Task: estimate the HSEsol result for a neutral Ca-on-Ba antisite defect in tetragonal Ba2CaAu3Sn4 [P-4m2, No. 115] (periodic cell with 30 atoms).
Answer: electronic DOS in a window of about ±0.4 eV centered on the Fermi energy 0.409 states/eV per atom

Q: What does r²SCAN give for a neutral native Sb interstitial in trigonal CaCu6Sb4 [P3, No. 143] (33-atom host supercell, chemical potentials taken from the elemental phases)?
A: The energy of formation is 2.36 eV.

Task: estimate the r2SCAN+rVV10 result for a neutral Ba vacancy (site 1 of 2) in Ba3RuCu2O9 [P-3m1] (30-atom cell, from the pure elements).
Answer: energy of formation 9.60 eV

Task: estimate the r2SCAN+rVV10 result for Sn replacing As in orthorhombic ScAsS3 [Pnma, No. 62] (1 out of 8) (remark: doubtful: it includes the strain energy of another functional's geometry).
Answer: substitution energy -0.43 eV

Task: estimate the r²SCAN result for Al replacing Sn in trigonal Pd6Sn2P [P31m, No. 157] (1 out of 12).
Answer: lattice parameter a 6.935 Å, lattice parameter c 3.446 Å, mean distance between the dopant and its 9 nearest neighbours 2.633 Å and relative change in volume per atom -0.861 %

Q: What does HSE give for the rhombohedral ordered Cd0.4Zn0.6S0.4Te0.6 (11-20) surface [R3m, No. 160] (film 8.4 angstroms in thickness)?
A: The specific surface energy is 0.19 J/m^2.

Task: estimate the SOGGA result for Se replacing Te in rhombohedral PdTe [R-3m, No. 166] (1 out of 14).
Answer: electronic DOS in a window of about ±0.4 eV centered on the Fermi energy 0.510 states/eV per atom

Q: What does MACE-MPA-0 (machine-learned potential) give for tetragonal Na4PtO4 [I4/m, No. 87]?
A: The bulk modulus K is 38 GPa.

Q: What does BLYP give for Ti6BP2 [P-62m]?
A: The electronic DOS in a window of about ±0.2 eV centered on the Fermi energy is 0.359 states/eV per atom.

Task: estimate the GGA-PBEsol result for the (100) surface of CaLa2Ni2 [Cmmm] (4.1 Å film).
Answer: work function Φ 2.28 eV

Task: estimate the rev-vdW-DF2 result for triclinic ordered In0.125Ga0.875Te0.125Se0.875 [P1, No. 1].
Answer: theoretical max. energy gap near EF 0.503 eV and theoretical highest occupied to lowest unoccupied eigenvalue gap 0.503 eV

Task: estimate the HSE result for a neutral W vacancy (next to 6 Se) in trigonal TaWSSe3 [P3m1, No. 156] (periodic cell with 36 atoms).
Answer: electronic DOS in a window of about ±0.4 eV centered on the Fermi energy 0.465 states/eV per atom

Q: What does r2SCAN+SOC give for a neutral Rh vacancy (4-fold site) in hexagonal SrRh6SbAs3 [P-6m2, No. 187] (periodic cell with 33 atoms)?
A: The electronic DOS in a window of about ±0.4 eV centered on the Fermi energy is 0.488 states/eV per atom.

Q: What does HSE12 give for hexagonal Hf3ZrIn3 [P6_3/m, No. 176]?
A: The electronic DOS in a window of about ±0.4 eV centered on the Fermi energy is 0.402 states/eV per atom.

Task: estimate the r²SCAN result for the tetragonal W2RuNi (100) surface [I4/mmm, No. 139] (film 5.7 angstroms in thickness).
Answer: theoretical electronic band gap 0.00 eV

Task: estimate the optPBE-vdW result for the (100) surface of Pd2AuAg2In2 [C2/m] (9.1 Å film).
Answer: work function Φ 4.34 eV

Q: What does PBEsol+DMFT give for Hf replacing Ta in cubic TaCo2 [Fd-3m, No. 227] (1 out of 8)?
A: The largest long-lived d-shell local moment in the paramagnetic state is 0.241 μB and the largest instantaneous d-shell magnetic moment is 1.476 μB.

Q: What does r2SCAN+SOC give for orthorhombic BaZn2Ga5 [Immm, No. 71]?
A: The theoretical electronic band gap is 0.00 eV.

Task: estimate the PET-OMat-S (machine-learned potential) result for trigonal CsFeS2O8 [P-3, No. 147] (remark: not the ground state).
Answer: bulk modulus K 25 GPa

Task: estimate the rVV10 result for monoclinic VMn2Se3 [Pm, No. 6].
Answer: lattice parameter a 7.098 Å, b 3.575 Å and lattice parameter c 9.776 Å

Task: estimate the optB88-vdW result for a neutral Te vacancy (next to 3 Mo) in orthorhombic ordered W0.5Mo0.5SeTe [Pmm2, No. 25] (24-atom host supercell, chemical potentials taken from the elemental phases).
Answer: energy of formation 2.73 eV

Q: What does r²SCAN give for the monoclinic SrY2F8 (001) surface [C2, No. 5] (film 5.1 angstroms in thickness)?
A: The EA is 1.11 eV.

Q: What does r²SCAN give for the tetragonal Cs4CrTe4 (110) surface [I-42m, No. 121] (film 5.3 angstroms in thickness)?
A: The EA is 3.01 eV.

Task: estimate the GGA-PBEsol result for the (10-11) surface of AlB2-type CrB2 [P6/mmm] (7.7 Å film).
Answer: electronic DOS in a window of about ±0.2 eV centered on the Fermi energy 0.592 states/eV per atom, electron spin polarization in an energy window around EF -11.21 % and largest atomic spin magnetic moment 0.297 μB